Computed values

GaAs in F-43m, Te on As's site at the As core of the perfect 60° dislocation, Burgers vector 1/2⟨110⟩, line along ⟨110⟩, glide plane (111), core structure: glide set, with a 5/7 ring and a single period, one defect per 16.0 Å of line | HSE06 on r2SCAN geometries (remark: the same calculation in r2SCAN missed its lab check in Si; includes the potential of a charged line, which depends on the cell) | defect–dislocation binding energy for q = +1, positive for attraction: 0.37 eV
orthorhombic IrSi in Pnma, I bound to the Si vacancy, I coordinated by 6 Ir and 4 Si, vacancy formation energy included, I referenced to I2 gas and removed Si to elemental Si | r2SCAN (remark: not checked against measurements) | heat of solution without zero-point correction: 4.11 eV | ZPE-corrected solution energy: 4.14 eV
OZn, S_{O}–Li_{Zn} pair, charge 0, spin 1/2, about Cs symmetry, nucleus: Zn with 3 O at 1.94 to 1.95 Å and 1 S at 2.28 Å, 2.28 Å from the atom with the most spin, mean of 2 alike | PBEsol on HSE06 geometries (remark: this charge is never the stable one; the isotropic part lacks core polarization) | isotropic part of the zinc-67 hyperfine coupling: -7.88 MHz | axial hyperfine parameter b(⁶⁷Zn) (where A∥ = a + 2b): -1.72 MHz
adsorbate-free Y2O3(111) (bixbyite), reaction YCl3* + CO(g) → YCl3(CO)* at a top Y atom (originally bonded to 5 O), cell area 1.94 nm² | ωB97M-V//r2SCAN+rVV10 (remark: not checked against measurements; a state may be metastable) | energy change on ligand uptake: 0.21 eV
theta-Al2O3, Mg_{Al}–Ga_{Al} pair, charge +1, spin 1, on the Al site with 4 O at a mean 1.77 Å and the Al site with 6 O at a mean 1.93 Å, about C1 symmetry, nucleus: Mg with 6 O at 1.94 to 2.12 Å, part of the defect, 2.12 Å from the atom with the most spin | HSE06 (remark: the isotropic part lacks core polarization) | smallest-magnitude principal value of the ²⁵Mg hyperfine tensor: 1.67 MHz | ²⁵Mg principal hyperfine coupling constant of intermediate magnitude: 1.87 MHz | largest-magnitude ²⁵Mg A-tensor eigenvalue: 2.15 MHz
Pca2_1 ZrO2(001) ferroelectric capacitor with Co-terminated CoSi2(001) electrodes under short-circuit boundary conditions, 8 cation planes thick, fluorite-type CoSi2 strained to fit the film, abrupt single-domain model, polarization counted from cubic fluorite, polarized from bottom to top, with one O moved from the film's outermost layer into the electrode at the bottom interface, one per 53 Å², neutral cell | LDA on r2SCAN+rVV10 geometries (remark: the same calculation in r2SCAN+rVV10 missed its lab check) | energy cost of moving the O atom from the film into the electrode: 2.18 eV
O vacancy near the interface of SiO2 on relaxed Si0.5Ge0.5(001), a-SiO2 side, 3.1 Å from interface 1, site with 2 Si nearest neighbors | HSE06 (remark: one site in one model; one charge is only metastable; not converged with the cell's size; this method missed its lab check; includes rebonding) | 1D configuration coordinate offset ΔQ, charge states +2/0: 14.2 amu^½ Å
initially clean TiO2-terminated tetragonal SrTiO3(001) slab with 14.9 HF per square nanometre adsorbed, removal of one surface atom as TiF4(g), cell area 1.21 nm² | r2SCAN+rVV10 (remark: not checked against measurements; a rebuilt layer, which a real surface needn't reach; an upper bound) | lowest removal energy found among the sites, with any ligands supplied by the surface: 3.47 eV